Simulation summary

Cu3AuSn6 (space group R-3m, no. 166), uniaxial strain ε = -3% along [0001] / r2SCAN / volume: 21 Å³ per atom
Y5Ge3 (space group P63/mcm, no. 193), external pressure of 3 GPa / PET-OMat-S (machine-learned potential) / volume: 24 Å³ per atom